Simulation summary

formula	symmetry	system	functional	remark	highest phonon wavenumber at q = 0 (without LO–TO splitting) [1/cm]
HgIrBa2N	P4/mmm, no. 123	-	DFT (LDA)	without LO-TO splitting	827
YFeGa5	P4/mmm	-	PET-OMat-S (machine-learned potential)	without LO-TO splitting	261
NbLuS4	C2/c, no. 15	-	SevenNet-0 (machine-learned potential)	without LO-TO splitting	425
GaCoFeRu	F-43m, no. 216	-	MACE-MPA-0 (machine-learned potential)	without LO-TO splitting	217
W2AlNaO8	P-3m1, no. 164	-	DFT (PBEsol)	without LO-TO splitting	1026
FeB2	P6/mmm, no. 191	-	DFT (PBEsol)	without LO-TO splitting	802
CeCu2Si2	I4/mmm	at 4 GPa	DFT (PBEsol)	without LO-TO splitting	460
SnCo2Ti	P4/mmm, no. 123	(001) plane strained biaxially by +0.5%	MACE-MPA-0 (machine-learned potential)	without LO-TO splitting	255
C24H18N6	P-1, no. 2	at a pressure of 0.5 GPa	PET-OMAD-S+D3(BJ) (machine-learned potential)	without LO-TO splitting	3108
Bi2Pb2KRb	P3m1, no. 156	-	PET-MAD-S 1.6 (machine-learned potential)	without LO-TO splitting	120
ZrMgAg2SeS3	Pm, no. 6	-	PET-MAD-S 1.6 (machine-learned potential)	without LO-TO splitting	358
GaNiMo4S8	F-43m, no. 216	-	DFT (r2SCAN)	without LO-TO splitting	557
W3Ag	Fm-3m, no. 225	-	DFT (LDA)	without LO-TO splitting	168
In8Au2CaSr	Pmm2, no. 25	-	PET-OMat-S (machine-learned potential)	without LO-TO splitting	158
Au3CuNi2Pt6Rh4	P1, no. 1	-	MACE-MPA-0 (machine-learned potential)	without LO-TO splitting	208
Y4Li4Ba	I4/mmm, no. 139	-	DFT (r2SCAN)	without LO-TO splitting	299